At the r2SCAN+rVV10 level, CsSc8Si2Te8 (P2/m, #10) shows a density of 4.68 g/cm³, a signed distance to the hull of all other phases (positive above) of 44 meV per atom, a cohesion energy of 4.67 eV per atom and a Fermi-level density of states of 0.13 per eV per atom.

According to DFT-r2SCAN, YPa3Pt4 (P-1, #2) has a density of 14.64 g/cm³, a signed distance to the hull of all other phases (positive above) of 5 meV per atom, a cohesion energy of 6.84 eV per atom and a Fermi-level density of states of 0.89 per eV per atom.

At the DFT-r2SCAN level, TcO(PO4) (P4/n, #85) shows a density of 4.06 g/cm³, a signed distance to the hull of all other phases (positive above) of 88 meV per atom and a cohesion energy of 5.27 eV per atom.

According to DFT-r2SCAN, VW4Sb (P4/nmm, #129) has a density of 14.39 g/cm³, a signed distance to the hull of all other phases (positive above) of 69 meV per atom, a cohesion energy of 6.54 eV per atom and a Fermi-level density of states of 0.45 per eV per atom.